compound & space group & system & method & remark & result & observed \\
\hline
IrRuNi2Cu4Al8 & Immm & - & DFT (PBE) & - & D$_{calc}$ 6.975 g/cm³; avg. NN distance r$_{NN}$ 2.549 angstrom; unit cell dimension a 5.921 angstrom; b-axis lattice constant 8.412 angstrom; c 8.420 angstrom; average distance from Ru to its 14 nearest neighbors 2.732 angstrom & - \\
Hg4ZnSe5 & R3m & - & DFT (PBE) & without LO-TO splitting & highest phonon wavenumber at q = 0 (without LO–TO splitting) 201 cm⁻¹ & - \\
rocksalt barium sulfide & - & (110)-oriented surface, 13.7 Å film & DFT (PBEsol) & - & electron affinity (EA) 2.10 eV & BaS (cubic, Fm-3m): electron affinity = 0.84 eV (800 K) \\
orthorhombic VMoWNbO$_8$ & Pmmm, No. 47 & - & DFT (PBEsol) & doubtful: the cell and its end members may not have kept one structure & alloy formation enthalpy from the Pmmm parent compounds VW$_2$NbO$_8$ and VMo$_2$NbO$_8$ 1.904 meV per atom & - \\